## TiS<sub>2</sub> (R-3m)
r²SCAN+rVV10 results
formation energy per atom: -1.51 eV atom⁻¹
experimental value: TiS2 (hexagonal, P-3m1): formation enthalpy = -407.1 kJ/mol, or -1.406 eV/atom (298 K)

## BiO(IO<sub>3</sub>) (Pca2<sub>1</sub>)
r²SCAN+rVV10 results
ε(0): 28.4